DFT results

Q: What does r²SCAN with half a core hole give for an O atom (neighbours Ga at 1.84 Å (which has 4 O), Zn at 1.87 Å (3 O), Zn at 1.91 Å (4 O); 3.33 Å from the defect) at an O vacancy (charge 0; the missing O was bonded to 2 In and 1 Zn; nearest metals In at 1.9 Å, Zn at 2.3 Å, Zn at 2.6 Å, In at 2.7 Å and Zn at 3.2 Å) in amorphous InGaZnO_x (In/Ga/Zn molar ratio 2/1/2) (1 eV broadening, energy scale calibrated to ZnO's measured peak) (remark: such values missed their lab check; a learned potential made the glass; it may ionize in a larger cell)?
A: The leading-edge position of the O K-edge XAS at σ_abs = 0.25 Mb is 531.85 eV, the intensity-weighted mean energy of the O K-edge absorption (528–548 eV) is 539.18 eV, the O K-edge NEXAFS peak position (1st of 6) is 534.3 eV, the energy position of oxygen K-edge XANES peak 2 of 6 is 535.7 eV, the oxygen K-edge NEXAFS peak position (3rd peak out of 6) is 537.8 eV and the O K-edge XAS peak position (4th of 6 peaks) is 540.2 eV.